[DFT (PBE)] Heusler MgNi2Sn: E_f = -0.27 eV per atom
[DFT (r2SCAN)] Cu2 K1 S2 (space group No. 164): E_f = -0.67 eV per atom
[r2SCAN+rVV10] Ba1 S3 Tl4 (space group No. 166): E_f = -0.91 eV per atom
[DFT (r2SCAN)] K2Li2SiSe4 (space group C222): E_f = -1.21 eV per atom
[DFT (PBE)] Ba1 Hg1 Pd3 S2 (space group No. 166): E_f = -0.77 eV per atom
[DFT (r2SCAN)] Al1 O2 Tl1 (space group No. 167): E_f = -2.33 eV per atom
[DFT (PBEsol)] Ag1 Mg1 Zn1 (space group No. 74): E_f = -0.20 eV per atom
[DFT (r2SCAN)] LuH (space group P-3m1): E_f = -0.52 eV per atom
[rev-vdW-DF2] WI4F2 (space group C2/m), no spin: E_f = -0.93 eV per atom
[rev-vdW-DF2] Hg3 O1 (space group No. 15): E_f = -0.14 eV per atom
[hybrid DFT (HSE06)] Be1 Te2 Zn1 (space group No. 122): E_f = -0.55 eV per atom
[DFT (r2SCAN)] B1 Ba1 H5 (space group No. 186): E_f = -0.52 eV per atom
[r2SCAN+rVV10] Lu2 Mg1 Se4 (space group No. 227): E_f = -1.92 eV per atom
[r2SCAN+rVV10] Cs3Tl5 (space group Cmcm): E_f = -0.08 eV per atom
[DFT (r2SCAN)] In1 Li1 Mg4 (space group No. 38): E_f = -0.10 eV per atom
[DFT (r2SCAN)] Li3Al2Nb3O12 (space group R3): E_f = -2.88 eV per atom
[r2SCAN+rVV10] Zn4AsTe2Br (space group I-4): E_f = -0.50 eV per atom
[DFT (r2SCAN)] B2 Re1 Ta2 (space group No. 127): E_f = -0.77 eV per atom
[DFT (PBE)] YVGe3 (space group P63/mmc): E_f = -0.46 eV per atom
[r2SCAN+rVV10] Re3SnAs6 (space group R-3m): E_f = -0.09 eV per atom
[r2SCAN+rVV10] Cl6 La1 Pb1 Tl1 (space group No. 44): E_f = -1.99 eV per atom
[DFT (r2SCAN)] I1 Ra1 Te1 (space group No. 100): E_f = -1.71 eV per atom
[DFT (r2SCAN)] LaPd6In8Pb2 (space group I4/mmm): E_f = -0.47 eV per atom
[DFT (r2SCAN)] Ca3C3S (space group Cm): E_f = -0.82 eV per atom